Calculated properties

HSE gives La3CBi [#221] an electronic DOS in a window of about ±0.4 eV centered on the Fermi energy of 0.589 states/eV per atom, a Voigt–Reuss–Hill shear modulus of 42.47 GPa, a modulus of elasticity (Hill average) of 104.6 GPa, an elastic stiffness coefficient c11 of 136.8 GPa, an elastic stiffness coefficient c12 of 28.84 GPa and an elastic stiffness coefficient c44 of 36.15 GPa.